First-principles data

clean Rh(111), ordered monolayer of the amine C6H7N (R-NH2 → RNH2*, R = phenyl), 3.22 molecules/nm², 1 per cell; rev-vdW-DF2; average number of bonds to the surface 1 per molecule; N(molecule)–Rh(surface) bond length 2.17 angstrom
w-AlN, Mo_{Al}, charge -1, spin 2, about C1 symmetry, nucleus: Al with 4 N at 1.82 to 1.91 Å, 3.11 Å from the atom with the most spin; DD-PBE0 on HSE06 geometries; ²⁷Al quadrupolar coupling constant -5.01 MHz; Voronoi atomic spin population ρ 0.051 electrons
amorphous oxide of In and Zn in the atomic ratio 2:1, In atom (neighbours O at 2.10, 2.13, 2.14, 2.14 and 2.15 Å; nearest metal Zn at 3.07 Å; 4.04 Å from the defect) at an O vacancy with one H 2.6 Å away (charge 0; as H on metal; the missing O was bonded to 3 In and 1 Zn; the metals nearest to the vacant site are In at 1.8 Å, Zn at 1.9 Å, In at 2.2 Å, In at 2.7 Å and In at 3.4 Å); LAK on r2SCAN geometries (remark: a learned potential made the glass; the structure isn't a minimum in HSE06; it may ionize in a larger cell; this form is never the stable one in HSE06); spin-up minus spin-down s-electron count in the atomic PAW sphere 0.002 electrons; p-projected spin density integrated over the atomic PAW sphere -0.001 electrons; spin-up minus spin-down d occupation in the atom's PAW sphere 0.000 electrons
surface step CH₃OH* + O* → CH₃O* + OH* on an Ru(0001) slab carrying 9.8 preadsorbed O atoms per nm², surface cell area 1.02 nm²; r2SCAN+rVV10//rev-vdW-DF2 (remark: not checked against measurements); ΔE_rxn (species adsorbed separately) 0.26 eV
interstitial Ge atom in a-SiC:H with 42% H, Fermi energy at midgap; r²SCAN (remark: not checked against measurements; the glass is a bond-switching model; no lower charge was tried); lowest-energy charge state 0.00 e
NH₂* + O* → NH* + OH* step on the (001) facet of the η2 phase of CuAl with Al/Cu termination, Miller indices referred to axes b < c < a; harmonic transition-state theory on r2SCAN+rVV10//rev-vdW-DF2 (remark: the same calculation in rev-vdW-DF2 missed its lab check on barriers); log10 of the forward rate constant in site⁻¹ s⁻¹ at 200 °C and unit coverages 3.4; log10 of the forward rate constant in site⁻¹ s⁻¹ at 300 °C and unit coverages 5.1; log10 of the forward rate constant in site⁻¹ s⁻¹ at 400 °C and unit coverages 6.2; base-10 logarithm of the per-site reverse rate constant in s⁻¹ at 300 °C and unit coverages 11.1
AlCl₃ + NiCl₂ → AlCl₄ + NiCl reaction with all species adsorbed on Al-terminated Ni₂Al₃(101̄1); rev-vdW-DF2 (remark: this method missed its lab check); activation barrier with respect to the separately adsorbed reactants 1.09 eV
gaseous Hf(CH3NCH2)(N(CH3)2)2Cp; ωB97M-V//ωB97X-D3(BJ); ground-state multiplicity 2
GaAs(110) with 1 ML of OH on Ga and 1 ML of H on As (1 ML = one per top-layer atom of that element), surface O atom (bonded to Ga, and to Si of the adsorbate; 0.1 Å below the adsorbate-free surface's top heavy atom) beside the adsorbed product of the step O-H* + SiH3(NiPr2) → O-SiH3* + HNiPr2, coverage = 0.74/nm2; r2SCAN on r2SCAN+rVV10 geometries (remark: the surface is metastable, as it has a lower form; the product may have lower forms); ground-state partial charge on O from Bader analysis -1.48 e; O Bader charge (core-hole state, incl. hole charge) -0.87 e
O-covered Pt(111) (0.25 ML, fcc sites, 2×2), surface Pt atom (bonded to 9 Pt, and to C of the adsorbate; 1.0 Å below the adsorbate-free surface's top heavy atom; one of 2 alike) beside the adsorbed product of the step RuCp2 → Ru(C5H5)* + C5H5*, coverage = 0.94/nm2; r2SCAN ΔSCF on r2SCAN+rVV10 geometries (remark: its lab check passed, but had no case like this; the program warned about the relaxation's electronic state; the product may have lower forms); EB(Pt 4f7/2) (EF = 0, calibrated to one experimental line) 71.27 eV; Pt 4f7/2 binding energy shift relative to the substrate peak 0.21 eV; initial-state contribution to the Pt 4f7/2 core-level shift relative to the substrate peak -0.16 eV; final-state component of the Pt 4f7/2 CLS (referenced to the substrate line) 0.37 eV
aqueous cleavage of the Si-Si bond of Si(OH)₂-Si on an edge of a ten-atom silicon cage capped with H, as on a (100) face (a cluster model of silicon), by HF with H₃O⁺, associative route in 1 M pre-associated etchant with 3 extra explicit solvent waters; ωB97M-V/C-PCM//B3LYP-D4 (remark: this method missed its lab check); G(reactant complex) − G(separated reactants) at 25 °C 22.1 kJ/mol; ΔG(separated reactants → TS1) for Si-F formation with 2 H transfers at 25 °C 93.9 kJ/mol; Gibbs energy of the addition intermediate at 25 °C measured from the isolated reactants 81.4 kJ/mol; relative Gibbs energy of TS2 at 25 °C (Si-Si bond cleavage and 3 H transfers, separated reactants = 0) 103.0 kJ/mol; G_rel of the product complex (25 °C, reference: infinitely separated reactants) -84.0 kJ/mol
MoP (P6̄m2, no. 187), Sn_{P}; PBEsol on r2SCAN geometries (remark: not checked against measurements); Sn impurity formation energy, referenced to bulk Sn and bulk P 3.20 eV
clean Pd(111), ordered monolayer of the thiol C6H6S (R-SH → RS* + ½ H2, R = phenyl), 5.09 molecules/nm², 2 per cell; optB88-vdW on rev-vdW-DF2 geometries (remark: not checked against measurements; r2SCAN+rVV10's magnetism here may be an artefact); energy of reaction per attached molecule starting from the unfunctionalised substrate and the gas (negative if downhill) -1.64 eV
the reaction SiFI2* → SiI2* + F* on Ni/Si-terminated NiSi(010) (axes b < a < c); optB88-vdW//rev-vdW-DF2 (remark: not checked against measurements); ΔE_rxn (species adsorbed separately) -0.72 eV
β-Ga₂O₃, F_{O}-Li_{Ga}, charge +1, spin 1, on the Ga site with 4 O at a mean 1.84 Å and the O site with 3 Ga at a mean 1.91 Å, about Cs symmetry, nucleus: O with 2 Ga at 1.89 to 2.01 Å and 1 Li at 1.93 Å, with the most spin, mean of 2 alike; PBEsol on HSE06 geometries; a_iso(¹⁷O) -16.5 MHz; ¹⁷O dipolar hyperfine coupling T (A∥ = a_iso + 2T) -47.6 MHz; ¹⁷O CQ -7.86 MHz; Voronoi atomic spin population ρ 0.627 electrons
a-InGaZnO (In:Ga:Zn = 5:1:3), In atom (neighbours O at 2.18, 2.19, 2.19, 2.21 and 2.23 Å; H at 1.96 Å; nearest metal In at 3.05 Å; 1.96 Å from the defect) at interstitial H (charge -1; as H on metal; nearest metals In at 2.0 Å, In at 2.0 Å, Zn at 2.6 Å, Zn at 3.0 Å and Ga at 3.2 Å); r2SCAN ΔSCF (remark: not checked against measurements; a learned potential made the glass; usually not the lowest form at this charge; without the cell's charged background, about 0.2 eV higher per unit of positive charge); indium 3d core-level binding energy minus its mean value in the film without defects 0.07 eV
reaction 2 MoOCl4(g) + 2 SiH3CH3(g) → MoSi2(s) + MoO2Cl2(g) + 3 Cl2(g) + 3 H2(g) + 2 CH3(g); rev-vdW-DF2 (remark: this method missed its lab check, putting depositions too far uphill); reaction energy (electronic) 8.87 eV; free energy change of the reaction at 200 °C, 1 bar of each gas 5.54 eV; free energy change of the reaction at 300 °C, 1 bar of each gas 4.94 eV; free energy change of the reaction at 400 °C, 1 bar of each gas 4.33 eV
surface step NiHCl* + H* ⟶ NiCl* + H₂* on NiAl(100) terminated by Al; RPBE//rev-vdW-DF2 (remark: this method puts whole depositions too far uphill); ΔE_rxn (species adsorbed separately) 0.99 eV
monoclinic HfO₂, Ta_{Hf}-Hᵢ, q = +1, S = 1/2, approximately C1 symmetry; HSE06 (remark: this charge is never the stable one); total net spin on hydrogen atoms 0.02 electrons; total net spin on hafnium atoms 0.05 electrons; total net spin on oxygen atoms 0.24 electrons; total net spin on tantalum atoms 0.69 electrons
wurtzite GaN, Fe_{Ga}-O_{N}, charge +1, spin 5/2, about Cs symmetry, nucleus: Ga with 4 N at 1.94 to 1.95 Å, 3.2 Å from the atom with the most spin; PBEsol on HSE06 geometries; ⁶⁹Ga quadrupole coupling constant -3.94 MHz; Voronoi atomic spin population ρ 0.017 electrons
decomposition of HCHO* into CH₂* and O* over Ir(111) with MeCp preadsorbed at 1.9 × 10¹⁴ cm⁻², surface cell area 1.61 nm²; harmonic transition-state theory on rev-vdW-DF2 (remark: this method missed its lab check on clean surfaces' barriers; an adsorbed state may be short-lived); base-10 logarithm of the per-site reverse rate constant in s⁻¹ at 300 °C and unit coverages 2.7
wurtzite AlN with Mg on 25% of the cation sites and Hf on 25% of the cation sites, with the dopants confined to every second basal plane, stress-free, Al24Mg12Hf12N48 cell, lowest unconstrained path found for polarization reversal in 48 formula units; HSE06 on r2SCAN+rVV10 geometries; calculated Eg (at the transition state) 3.23 eV
aqueous acid attack by H₃O⁺ on cluster-modeled SiO₂ (Si(OH)F₂-OSiH₃) with hydrolytic Si-O bond rupture, 1 further explicit water, etchant at 1 mol/L, associative path; ωB97M-V/SMD//B3LYP-D4 (remark: this method missed its lab check; with so few waters the separated reactants lie too high, so the etchant seems too reactive); electronic energy of the pre-reaction complex with respect to the separated reactants -23.1 kJ/mol; electronic energy change from the separated reactants to the first transition state (forming the Si-O bond) 3.0 kJ/mol; ΔE_elec of the first intermediate (adduct) vs. separated reactants -2.3 kJ/mol; electronic energy change from the isolated reactants to transition state 2 (hydrogen transfer) 38.8 kJ/mol; INT2 (adduct) electronic energy relative to infinitely separated reactants 21.2 kJ/mol; ΔE‡_elec (separated reactants → TS3, Si–O bond rupture with H transfer) 28.3 kJ/mol
amorphous In-Ga-Zn oxide (In:Ga:Zn = 2:3:1), O atom (bonded to 1 In, 1 Ga and 1 Zn at 1.84 to 2.06 Å), defect-free, quenched sample 4; r²SCAN (remark: such values missed their lab check; a learned potential made the glass); nuclear quadrupole coupling constant C_Q of ¹⁷O 5.58 MHz; EFG asymmetry parameter η 0.58